Q: What does DFT (r2SCAN) give for orthorhombic Mg-Rh-Ag compound Mg6RhAg5 (space group #71)?
A: The bulk modulus is 77 GPa.

Q: What does DFT (r2SCAN) give for triclinic V7S8 (vanadium sulfide) (space group #2)?
A: The bulk modulus is 93 GPa.

Q: What does DFT (r2SCAN) give for tetragonal Nb-V-Au compound Nb2VAu2 (space group #139)?
A: The bulk modulus is 189 GPa.

Task: estimate the DFT (r2SCAN) result for monoclinic Cs3PO3S (space group #11).
Answer: bulk modulus 26 GPa

Task: estimate the r2SCAN+rVV10 result for trigonal Cd2TeS (space group #156).
Answer: bulk modulus 50 GPa

Q: What does DFT (r2SCAN) give for orthorhombic AlPt2PdZr3Mg2 (space group #38)?
A: The bulk modulus is 129 GPa.

Task: estimate the DFT (r2SCAN) result for tetragonal potassium tetrafluorocuprate(II) (space group #139).
Answer: bulk modulus 47 GPa
In the lab, K2CuF4 (tetragonal) shows a bulk modulus of 37.63 GPa (298 K, adiabatic, Hill average of single-crystal constants, Brillouin scattering).

Q: What does DFT (r2SCAN) give for tetragonal La8Sn5Te (lanthanum tin telluride) (space group #82)?
A: The bulk modulus is 50 GPa.

Q: What does DFT (r2SCAN) give for tetragonal Ho-Cu-Al compound HoCu4Al8 (space group #139)?
A: The bulk modulus is 115 GPa.

Q: What does r2SCAN+rVV10 give for triclinic C4H5N3S (space group #2)?
A: The bulk modulus is 14 GPa.

Q: What does r2SCAN+U give for orthorhombic Y2CrRuO7 (yttrium chromium ruthenium oxide) (space group #74)?
A: The bulk modulus is 194 GPa.

Task: estimate the r2SCAN+U result for cubic Mn4Be3Si3O12Se (space group #218).
Answer: bulk modulus 121 GPa

Q: What does DFT (r2SCAN) give for Mg3HfIr4 (space group P4/mmm)?
A: The bulk modulus is 177 GPa.

Q: What does DFT (r2SCAN) give for trigonal LaAl2Si2 (lanthanum aluminum silicide) (space group #164)?
A: The bulk modulus is 77 GPa.

Task: estimate the DFT (r2SCAN) result for monoclinic Rb2PaF7 (rubidium protactinium fluoride) (space group #15).
Answer: bulk modulus 39 GPa

Q: What does DFT (r2SCAN) give for orthorhombic NbCrB3 (niobium chromium boride) (space group #63)?
A: The bulk modulus is 250 GPa.